Calculated properties

PBE+D3(BJ) run on SnPF (space group P3m1, trigonal) finished: orientationally averaged effective hole mass (harmonic average) = 0.312 m_0